First-principles data

Crystal & Symmetry & Method & Remark & Result \\
\hline
Cu2MgSiO4 & C2/m & PBEsol+D3(BJ) & - & volume 9.9 Å³/atom \\
Hf$_{2}$CuH$_{2}$ & I4/mmm, #139 & SevenNet-0 (machine-learned potential) & doubtful: it relaxed to a cell whose proportions differ from the given one's by over 8%; without LO-TO splitting & highest-frequency Γ mode without LO–TO splitting 924 cm⁻¹ \\